Formula; Symmetry; Functional; Result
Ba2Y2O5; P4/mmm; DFT (r2SCAN); "mn* parallel to the (001) plane 0.87 m0; electron effective mass along c 0.56 m0"
Cl6KMnPb; #15; r2SCAN+U+rVV10; "hole effective mass at 27 degrees from the crystallographic a direction 3.0 m0; mh* along b 5.0 m0; [101] hole mass 5.5 m0"